fluorinated monoclinic HfO2(-111), with 18.3 F per nm², surface Hf atom (bonded to 4 F and 4 O; 2.3 Å below the adsorbate-free surface's top heavy atom) beside intact adsorbed AlMe2Cl, coverage 0.76 per nm² by r2SCAN+rVV10 (remark: the surface is metastable, as it has a lower form; a bond of the surface opens) -> shortest Hf–F bond length 2.03 Å, longest Hf–F bond 2.22 Å, shortest Hf–O bond length 2.07 Å, longest Hf–O bond 2.30 Å